When an O atom (bonded to 1 In, 1 Ga and 2 Zn; 3.20 Å from the defect) at an O vacancy (charge 0; the missing O was bonded to 1 In, 1 Ga and 2 Zn; nearest metals Zn at 2.1 Å, Ga at 2.2 Å, In at 2.3 Å, Zn at 2.4 Å and Zn at 3.0 Å) in amorphous InGaZnO4 with a low mass density of 4.75 g cm⁻³ is calculated with DFT-r2SCAN (remark: such values missed their lab check; a learned potential made the glass), the ¹⁷O quadrupole coupling constant (C_Q) is 3.64 MHz and the EFG asymmetry parameter η is 0.14.
We ran LAK on r2SCAN geometries on an O atom (bonded to 3 In and 1 Zn at 1.93 to 2.34 Å) in In-Ga-Zn oxide (amorphous, 2:1:1 metal atomic ratio) (pristine structure from quench run 2) (remark: such values missed their lab check; a learned potential made the glass) and found that its ¹⁷O quadrupole coupling constant (C_Q) is -1.83 MHz.